Simulation summary

[r2SCAN + SOC] triclinic Cu2S3SeSnZn in P1 (remark: The undoped crystal's own electrons and holes change the coefficient by 10 μV/K or more up to 10¹⁹ per cm³ at 600 K and up to 10¹⁹ at 900 K, and the second set's often at heavier doping and lower temperature too. Those values, of which some even have their sign reversed, hang on the gap, and on giving electrons and holes the same relaxation time. r2SCAN usually makes a gap too narrow. HSE06 gives these bands a gap of 1.16 eV): undoped carriers of each sign (300 K) = 3.5e+15 per cm³, undoped carriers of each sign (600 K) = 5.2e+17 per cm³, undoped carriers of each sign (900 K) = 4.2e+18 per cm³